Calculated properties

formula  symmetry  system  functional  result  lab value
GaTeCl  Pnma  -  r2SCAN+rVV10  calculated density 4.30 g/cc; E$_{coh}$ per atom 3.14 eV atom⁻¹  GaTeCl (phase not stated): density 4.17 g/cm³
tetragonal Na$_{3}$LaOBr$_{4}$  P4/nmm, #129  temperature: 300  Boltzmann equation in r2SCAN  average κ$_{L}$ (r2SCAN, 300 K) 1.94 W m⁻¹ K⁻¹; lowest directional κ$_{L}$ at 300 K (r2SCAN, phonon BTE) 0.72 W m⁻¹ K⁻¹; max/min LTC anisotropy at 300 K (DFT-r2SCAN + BTE) 3.56; mean fractional phonon linewidth at T = 300 K from r²SCAN Boltzmann transport calculations 4.9 %; fraction of the phonon thermal conductivity carried by interband tunneling at 300 K (r2SCAN BTE) 9 %  -
tetragonal potassium thallium iodide (KTlI$_{2}$)  P4/mmm, #123  -  HSE  calculated direct gap E$_{g}$^dir 3.00 eV  -
tetragonal TlHCl$_{2}$  I4/mcm, #140  -  r2SCAN+rVV10  calculated density 4.85 g/cc; energy relative to competing phases -5 meV per atom; E$_{coh}$ per atom 2.76 eV atom⁻¹  -
B2 FeSi  -  -  GGA-PBEsol  ΔE$_{f}$ -0.62 eV atom⁻¹  FeSi (P213): formation enthalpy -80.3 kJ/mol (298 K)
tetragonal cesium gold selenide (CsAuSe$_{2}$)  P4/mbm, #127  -  r²SCAN  ΔE$_{f}$ -0.73 eV atom⁻¹  -
orthorhombic lutetium manganese carbide (LuMnC$_{2}$)  Pnma, #62  -  a learned potential, Reuss's bound at 300 K, on a structure that the potential relaxed and DFT didn't  MLFF Reuss bound on the bulk modulus at T = 300 K 176.4 GPa  -
orthorhombic Ti$_{2}$MnBe$_{2}$ intermetallic  Fdd2, #43  -  r²SCAN  ΔE$_{f}$ -0.09 eV atom⁻¹  -